{"formula": "Ti8C5", "sg": "R-3m", "xc": "r2SCAN", "magnetic moment per atom [μ_B/atom]": 0.00}
{"formula": "Cmcm TiSi2 (010) on Fm-3m LiF (100)", "xc": "r2SCAN+rVV10", "remark": "this method failed a lab check: work of separation", "work of interfacial separation [J/m2]": 0.449}
{"formula": "P63/mmc Hf (0001)/Pnna BiTaO4 (010) interface, fit 2", "xc": "r2SCAN+rVV10 with HSE06 band edges", "remark": "this method failed a lab check: a barrier's change between two metals on one substrate", "Ec − EF at the interface [eV]": 1.00, "EF − Ev at the interface [eV]": 3.21}
{"formula": "GaAs/Al0.4375Ga0.5625As0.8125P0.1875 on GaAs(001)", "xc": "HSE06 + spin-orbit coupling", "conduction band offset of the second layer with respect to the first layer [eV]": 0.289, "valence band offset of the first layer with respect to the second layer [eV]": 0.317, "calculated Eg(first layer) [eV]": 1.30, "calculated Eg(second layer) [eV]": 1.91}
{"formula": "Pnnm InS (010) on P-3m1 CaI2 (0001)", "xc": "r2SCAN+rVV10", "work of interfacial separation [J/m2]": 0.192, "minimum distance across the interface d_min [Å]": 3.78, "interfacial dipole energy [eV]": 0.295}
{"formula": "Pnma Ca3AsN (100) on P4mm BaTiO3 (110)", "xc": "r2SCAN+rVV10", "work of interfacial separation [J/m2]": 1.24, "minimum distance across the interface d_min [Å]": 2.22, "interfacial dipole energy [eV]": -1.26}
{"formula": "Pnma SrTa2O6(001) on Fd-3m La2Zr2O7(110)", "xc": "r2SCAN+rVV10 with HSE06 band edges", "valence band offset of the film with respect to the substrate [eV]": -0.468, "conduction band offset of the film with respect to the substrate [eV]": -1.21}
{"formula": "Pmc21 InGaN2 (100) [wurtzite (11-20)] on Amm2 BaTiO3 (010), fit 3", "xc": "r2SCAN+rVV10", "work of interfacial separation [J/m2]": 1.33, "minimum distance across the interface d_min [Å]": 1.90, "interfacial dipole energy [eV]": 1.56}